Simulation summary

We ran hybrid DFT (HSE06) on a neutral Pd vacancy (site 4 of 4) in MgHf2Pd9 (P4/mmm) (24-atom cell, from the pure elements) (remark: doubtful: it includes the strain energy of another functional's geometry) and found that its E_f is 1.99 eV.

We ran hybrid DFT (HSE06) on NiFr₂H₄ (I4/mmm) and found that its calculated electronic band gap is 2.51 eV.

We ran hybrid DFT (HSE06) on rhenium replacing tantalum in Heusler AlCo₂Ta (1 in 8) and found that its density of states N(E) averaged over approximately EF ± 0.4 eV is 0.139 states/eV per atom, its spin polarisation near the Fermi level is 85.82 %, its net magnetic moment of the simulation cell (spin only) is 18 μ_B and its highest spin moment of any atom is 1.464 μ_B.

When In₃ZnCo₈Mn₄ (Pm3̄m) is calculated with DFT-LDA, the volume is 11.9 Å^3/atom.

We ran DFT (r2SCAN) on the (110) surface of Sc2Cu2Sn (Cmmm) (11.8 Å film) and found that its density of states N(E) averaged over approximately EF ± 0.2 eV is 0.705 states/eV per atom.

We ran DFT (PBEsol) on the (110) face of Al₄Mn (I4/m) (8.8 Å film) and found that its vacuum work function is 4.13 eV.

We ran DFT (PBEsol) on the (100) face of CdSr₂As₂ (Cmc2₁) (6.6 Å film) and found that its EA is 3.58 eV.

When a (110) surface slab of IrMnCrSi (about 8 Å thick, with Nb for the outermost Cr) is calculated with DFT (r2SCAN) (remark: doubtful), the magnetization M is 0.40 μ_B/atom.

When a (112̄0) surface slab of PdPt₂Te₆ (about 10 Å thick ({10-10} on the underlying hexagonal axes)) is calculated with DFT (PBEsol), the cell parameter a is 5.134 Å, the b-axis lattice constant is 12.12 Å, the average nearest-neighbor distance is 2.640 Å and the thickness excluding van der Waals radii is 9.078 Å.

When In₃Pd₆Ag₃Au₂Ni (Cm) is calculated with DFT (PBEsol), the volume is 16.4 Å^3/atom.

When sulfur replacing tellurium in HgCd₃Se₂Te₂ (Cmm2) (1 in 8) is calculated with DFT (r2SCAN), the ΔE_sub is -0.38 eV.

We ran DFT-LDA on the (11-20) surface of Cd4HgSe5 (R3m) (6.5 Å film) and found that its ionization potential (IP) is 5.81 eV.

We ran r²SCAN+rVV10 on MoVPtSe₆ (Cm) and found that its cell parameter a is 13.06 Å, its b-axis lattice constant is 3.436 Å, its lattice parameter c is 8.476 Å, its density is 7.386 g/cm^3, its average nearest-neighbor distance is 2.482 Å and its lattice angle β of the conventional cell is 105.3 °.

We ran DFT (r2SCAN) on Sc₂Y₃SiTe₅ (C2/m) and found that its volume is 29.7 Å^3/atom.

We ran DFT (r2SCAN) on nickel replacing silicon (site 5 of 5) in SiC (P3m1) (1 in 35) and found that its cell parameter a is 3.079 Å, its lattice parameter c is 12.62 Å, its average bond length at the dopant site (4 nearest neighbors) is 1.953 Å and its relative change in mean atomic volume is 0.229 %.

We ran r²SCAN+SOC on zinc replacing indium in Ga₂InBAs₄ (R3m) (1 in 4) (remark: doubtful: it includes the strain energy of another functional's geometry) and found that its ΔE_sub is -0.26 eV.

When Si₅Ge₂Sn₃ (Imm2) is calculated with hybrid DFT (HSE06), the calculated widest band gap in the vicinity of the Fermi level is 0.461 eV and the calculated electronic gap between occupied and empty levels is 0.461 eV.

We ran hybrid DFT (HSE06) on the (101̄1) face of ULi₆O₆ (R3̄m) (10.3 Å film) and found that its ionization potential (IP) is 5.72 eV.

We ran r²SCAN+SOC on the (110) face of ZrMg (P4/nmm) (10.8 Å film) and found that its vacuum work function is 3.54 eV.

When GaAgSTe (I2₁2₁2₁) is calculated with hybrid DFT (HSE06), the calculated widest band gap in the vicinity of the Fermi level is 1.576 eV and the calculated electronic gap between occupied and empty levels is 1.576 eV.

When gallium replacing gold in AuPd₂ (I4/mmm) (1 in 9) is calculated with DFT (PBEsol), the density of states N(E) averaged over approximately EF ± 0.4 eV is 1.097 states/eV per atom.

When MoRh2Cu (I4/mmm) is calculated with DFT (PBEsol) (remark: doubtful: it relaxed to a cell whose proportions differ from the given one's by over 8%), the density of states N(E) averaged over approximately EF ± 0.4 eV is 0.637 states/eV per atom, the GH is 111.9 GPa, the E_Hill is 295.2 GPa, the ν_VRH is 0.319, the polycrystalline longitudinal elastic wave velocity vl is 6.096 km/s and the S-wave velocity of the polycrystalline material is 3.145 km/s.

We ran hybrid DFT (HSE06) on the (010) face of anticotunnite Li₂S (7.5 Å film) and found that its average nearest-neighbor distance is 2.337 Å, its film thickness (nucleus to nucleus) is 6.082 Å and its min. internuclear distance is 2.302 Å.

When the (100) face of Zn₂MgSSe₂ (I4̄m2) (7.9 Å film) is calculated with DFT-LDA, the EA is 4.08 eV.